DFT results

When Ca₆SiGeO₂ [Imm2, No. 44] is calculated with LDA, the ΔE_mix vs. Imma Ca₃SiO and Imma Ca₃GeO is 0.013 meV atom⁻¹.